Task: estimate the r2SCAN+rVV10 result for Yb-doped polar orthorhombic ZrO2 (Pca2₁) with Yb on 6.25% of cation sites and charge-compensating vacancies on 1.56% of O sites (stress-free, Zr30Yb2O63 SQS supercell, one configuration).
Answer: mean strain-clamped static permittivity, electronic plus ionic 25.0, static relative permittivity εr along the long axis a at constant strain 21.0, constant-strain static dielectric constant, b-axis component 26.1 and static dielectric constant parallel to the polarization axis c at constant strain 27.8

Q: What does r2SCAN+rVV10 with PBEsol's Born charges and ε∞ give for TiO2 (anatase, 16 f.u.) with La on 1 of the Ti sites and 1 H in interstitial positions (lowest arrangement found, stress-free, space group Pm, the ideal anatase cell's axes a ≤ b, single domain at 0 K and fixed strain) (remark: this method missed its lab check)?
A: The mean static relative permittivity is 39.9, the static relative permittivity along the a axis is 42.9, the εb(0) is 50.5 and the zero-frequency relative permittivity for E ∥ c is 26.4.

Q: What does r2SCAN+rVV10 give for polar orthorhombic (Pca21) ZrO2 with Ba on 9.38% of the cation sites and compensating vacancies on 4.69% of the O sites (stress-free, one quasi-random Zr29Ba3O61 cell) (remark: the polar phase is strongly distorted)?
A: The mean strain-clamped static permittivity, electronic plus ionic is 28.2, the static relative permittivity εr along the long axis a at constant strain is 25.3, the constant-strain static dielectric constant, b-axis component is 27.3 and the static dielectric constant parallel to the polarization axis c at constant strain is 32.1.

Task: estimate the PBEsol result for perovskite-type BaTiO3 co-doped on the Ti sublattice with 1 Sc and 1 Ta per 8 formula units (T = 0 K, single domain, strain fixed at the zero-stress geometry, most favorable configuration found, SG Cm, pseudocubic a ≤ b ≤ c) (remark: the same calculation in r2SCAN+rVV10 missed its lab check; the cell is polar, so this may be a frozen ferroelectric's response).
Answer: mean static relative permittivity 56.9, static relative permittivity along the a axis 69.2, εb(0) 69.2 and zero-frequency relative permittivity for E ∥ c 32.3

Task: estimate the LDA result for La,Gd-codoped polar orthorhombic (Pca2_1) HfO2 with La on 6.25% and Gd on 6.25% of the cation sites and compensating vacancies on 3.12% of the O sites (stress-free, Hf28La2Gd2O62 SQS supercell, one configuration).
Answer: mean strain-clamped static permittivity, electronic plus ionic 24.4, static relative permittivity εr along the long axis a at constant strain 20.3, constant-strain static dielectric constant, b-axis component 24.3 and static dielectric constant parallel to the polarization axis c at constant strain 28.5

Q: What does r2SCAN give for monoclinic (P21/c) HfO2 with Y on 6.25% of the cation sites and compensating vacancies on 1.56% of the O sites (clamped to the polar phase's (111) plane at +3% biaxial strain, in its own lowest orientation, one quasi-random Hf30Y2O63 cell) (remark: not checked against measurements)?
A: The mean strain-clamped static permittivity, electronic plus ionic is 18.8, the out-of-plane static permittivity at fixed strain, long axis about 55° and twofold axis about 55° from the film normal, with the normal inside the obtuse monoclinic angle is 18.7, the average ion-clamped dielectric constant ε∞ is 4.59, the smallest principal value of εr^S (static) is 15.5, the intermediate principal static dielectric constant at constant strain is 19.3 and the highest principal static relative permittivity at constant strain is 21.7.

Q: What does PBEsol give for polar orthorhombic (Pca21) ZrO2 ((001) film, equibiaxial strain -2% (tensile positive)) (remark: not checked against measurements)?
A: The mean strain-clamped static permittivity, electronic plus ionic is 24.6, the out-of-plane static dielectric constant at fixed strain is 26.4, the average ion-clamped dielectric constant ε∞ is 5.53, the static relative permittivity εr along the long axis a at constant strain is 21.2, the constant-strain static dielectric constant, b-axis component is 26.1 and the static dielectric constant parallel to the polarization axis c at constant strain is 26.4.

Task: estimate the r2SCAN+rVV10 result for Ba-doped polar orthorhombic HfO2 (Pca2₁) with Ba on 3.12% of cation sites and charge-compensating vacancies on 1.56% of O sites ((001) film, in-plane biaxial strain -1%, a single quasi-random Hf31BaO63 configuration) (remark: not checked against measurements).
Answer: mean strain-clamped static permittivity, electronic plus ionic 20.4, out-of-plane static dielectric constant at fixed strain 21.7, average ion-clamped dielectric constant ε∞ 4.72, static relative permittivity εr along the long axis a at constant strain 18.4, constant-strain static dielectric constant, b-axis component 21.1 and static dielectric constant parallel to the polarization axis c at constant strain 21.7

Task: estimate the LDA result for tetragonal (P42/nmc) Hf0.5Zr0.5O2 with Si on 6.25% of the cation sites and uncompensated vacancies on 1.56% of the O sites (stress-free, one quasi-random Hf15Zr15Si2O63 cell) (remark: the same calculation in r2SCAN+rVV10 missed its lab check; the tetragonal cell is distorted, and is tetragonal only on average; the cell is held, and may deform if free).
Answer: mean strain-clamped static permittivity, electronic plus ionic 48.6, smallest principal value of εr^S (static) 20.5, intermediate principal static dielectric constant at constant strain 40.2 and highest principal static relative permittivity at constant strain 85.0

Task: estimate the r2SCAN result for ZrO2:(Zn,W) in the polar Pca2₁ phase, on 3.12% and 3.12% of cation sites respectively (stress-free, Zr30ZnWO64 SQS supercell, one configuration).
Answer: mean strain-clamped static permittivity, electronic plus ionic 27.4, static relative permittivity εr along the long axis a at constant strain 22.5, constant-strain static dielectric constant, b-axis component 29.5 and static dielectric constant parallel to the polarization axis c at constant strain 30.2

Task: estimate the PBEsol result for anatase TiO2 with 1 Zr for Ti in 8 formula units ((001) film at +2% biaxial strain, space group P2, the ideal anatase cell's axes a ≤ b, single domain at 0 K and fixed strain) (remark: the same calculation in r2SCAN+rVV10 missed its lab check; the cell is polar, so this may be a frozen ferroelectric's response).
Answer: mean static relative permittivity 73.6, static k value in the film thickness direction 35.4, static relative permittivity along the a axis 92.7, εb(0) 92.7 and zero-frequency relative permittivity for E ∥ c 35.5

Q: What does r2SCAN give for monoclinic (P21/c) HfO2 with Cd on 6.25% of the cation sites and compensating vacancies on 3.12% of the O sites (stress-free, one quasi-random Hf30Cd2O62 cell)?
A: The mean strain-clamped static permittivity, electronic plus ionic is 17.4, the smallest principal value of εr^S (static) is 14.9, the intermediate principal static dielectric constant at constant strain is 18.1 and the highest principal static relative permittivity at constant strain is 19.2.

Q: What does r2SCAN give for t-phase ZrO2 (space group P42/nmc) with 3.12 cation% Gd and 3.12 cation% Nb (stress-free, Zr30GdNbO64 SQS supercell, one configuration) (remark: the same calculation in r2SCAN+rVV10 missed its lab check)?
A: The mean strain-clamped static permittivity, electronic plus ionic is 56.0, the smallest principal value of εr^S (static) is 18.7, the intermediate principal static dielectric constant at constant strain is 71.5 and the highest principal static relative permittivity at constant strain is 77.8.

Task: estimate the r2SCAN+rVV10 result for polar orthorhombic (Pca21) ZrO2 with Sc on 18.8% of the cation sites and compensating vacancies on 4.69% of the O sites (stress-free, one quasi-random Zr26Sc6O61 cell) (remark: a more distorted form of the stress-free polar phase is lower).
Answer: mean strain-clamped static permittivity, electronic plus ionic 28.4, static relative permittivity εr along the long axis a at constant strain 21.7, constant-strain static dielectric constant, b-axis component 26.7 and static dielectric constant parallel to the polarization axis c at constant strain 37.0

Task: estimate the PBEsol result for tetragonal (P42/nmc) ZrO2 with Y on 6.25% of the cation sites and compensating vacancies on 1.56% of the O sites (clamped to the polar phase's (001) plane at -2% biaxial strain, in its own lowest orientation, one quasi-random Zr30Y2O63 cell) (remark: the same calculation in r2SCAN+rVV10 missed its lab check).
Answer: mean strain-clamped static permittivity, electronic plus ionic 36.9, static κ normal to the film at fixed strain, in-plane fourfold axis 45.8, smallest principal value of εr^S (static) 22.5, intermediate principal static dielectric constant at constant strain 41.4 and highest principal static relative permittivity at constant strain 46.9

Q: What does PBEsol give for P42/nmc-phase ZrO2 whose cation sites are 3.12% Mg and whose O sites are 1.56% vacant, the vacancies compensating the dopant (-1% biaxial strain relative to the polar phase's (111) plane, lowest-energy orientation for this phase, one Zr31MgO63 SQS cell) (remark: the same calculation in r2SCAN+rVV10 missed its lab check)?
A: The mean strain-clamped static permittivity, electronic plus ionic is 52.7, the out-of-plane static dielectric constant (constant strain, fourfold axis ~55° from the surface normal) is 66.5, the smallest principal value of εr^S (static) is 20.5, the intermediate principal static dielectric constant at constant strain is 49.7 and the highest principal static relative permittivity at constant strain is 87.9.

Task: estimate the r2SCAN+rVV10 result for P42/nmc-phase HfO2 whose cation sites are 6.25% Nd and whose O sites are 1.56% vacant, the vacancies compensating the dopant (0% biaxial strain relative to the polar phase's (111) plane, lowest-energy orientation for this phase, one Hf30Nd2O63 SQS cell) (remark: this method missed its lab check; the tetragonal cell is distorted, and is tetragonal only on average).
Answer: mean strain-clamped static permittivity, electronic plus ionic 33.2, out-of-plane static dielectric constant (constant strain, fourfold axis ~55° from the surface normal) 35.0, smallest principal value of εr^S (static) 22.6, intermediate principal static dielectric constant at constant strain 31.4 and highest principal static relative permittivity at constant strain 45.6

Q: What does r2SCAN give for the polar o-phase of ZrO2 (Pca2_1) with Ge substituting 6.25% of the cations and 3.12% of the O sites left vacant without charge compensation (stress-free, Zr30Ge2O62 SQS supercell, one configuration) (remark: not checked against measurements)?
A: The mean strain-clamped static permittivity, electronic plus ionic is 26.1, the average ion-clamped dielectric constant ε∞ is 5.06, the static relative permittivity εr along the long axis a at constant strain is 23.4, the constant-strain static dielectric constant, b-axis component is 26.7 and the static dielectric constant parallel to the polarization axis c at constant strain is 28.3.

Q: What does r2SCAN give for polar orthorhombic (Pca21) ZrO2 with Sn on 6.25% of the cation sites (stress-free, one quasi-random Zr30Sn2O64 cell)?
A: The mean strain-clamped static permittivity, electronic plus ionic is 26.0, the static relative permittivity εr along the long axis a at constant strain is 21.1, the constant-strain static dielectric constant, b-axis component is 27.7 and the static dielectric constant parallel to the polarization axis c at constant strain is 29.0.

Task: estimate the r2SCAN+rVV10 result for sub-stoichiometric tetragonal ZrO2 (P42/nmc) with 1.56% uncompensated vacancies on O sites (lattice-matched to the (001) plane of the polar phase at 0% biaxial strain, in its own lowest-energy orientation, Zr32O63 supercell) (remark: this method missed its lab check).
Answer: mean strain-clamped static permittivity, electronic plus ionic 51.9, static κ normal to the film at fixed strain, in-plane fourfold axis 69.4, smallest principal value of εr^S (static) 18.0, intermediate principal static dielectric constant at constant strain 67.9 and highest principal static relative permittivity at constant strain 69.8

Q: What does PBEsol give for rutile TiO2 with 1 Be for Ti and 2 Sb for Ti in 8 formula units (lowest arrangement found, stress-free, space group P1, the ideal rutile cell's axes a ≤ b, single domain at 0 K and fixed strain) (remark: the same calculation in r2SCAN+rVV10 missed its lab check; the rutile cell is partly reconstructed; the cell is polar, so this may be a frozen ferroelectric's response; undoped rutile TiO2 comes out much too soft)?
A: The mean static relative permittivity is 39.0, the static relative permittivity along the a axis is 35.6, the εb(0) is 40.9 and the zero-frequency relative permittivity for E ∥ c is 40.4.

Q: What does PBEsol give for monoclinic (P21/c) HfO2 with Mg on 3.12% of the cation sites and compensating vacancies on 1.56% of the O sites (clamped to the polar phase's (001) plane at -2% biaxial strain, in its own lowest orientation, one quasi-random Hf31MgO63 cell) (remark: not checked against measurements)?
A: The mean strain-clamped static permittivity, electronic plus ionic is 17.1, the ε⊥ at constant strain (long axis ∥ film normal, twofold axis in the film plane) is 14.8, the average ion-clamped dielectric constant ε∞ is 4.92, the smallest principal value of εr^S (static) is 14.4, the intermediate principal static dielectric constant at constant strain is 18.0 and the highest principal static relative permittivity at constant strain is 18.9.

Task: estimate the r2SCAN+rVV10 result for polar orthorhombic (Pca21) ZrO2 with Be on 3.12% of the cation sites and compensating vacancies on 1.56% of the O sites ((111) film at +2% biaxial strain, one quasi-random Zr31BeO63 cell) (remark: not checked against measurements).
Answer: mean strain-clamped static permittivity, electronic plus ionic 28.5, out-of-plane static dielectric constant at fixed strain 30.0, average ion-clamped dielectric constant ε∞ 4.94, static relative permittivity εr along the long axis a at constant strain 21.8, constant-strain static dielectric constant, b-axis component 29.5 and static dielectric constant parallel to the polarization axis c at constant strain 34.3

Q: What does r2SCAN+rVV10 give for P21/c-phase ZrO2 with 6.25% of the cation sites taken by La and 3.12% of the anion sites taken by F (stress-free, Zr30La2O62F2 SQS supercell, one configuration)?
A: The mean strain-clamped static permittivity, electronic plus ionic is 20.2, the smallest principal value of εr^S (static) is 16.9, the intermediate principal static dielectric constant at constant strain is 20.9 and the highest principal static relative permittivity at constant strain is 22.8.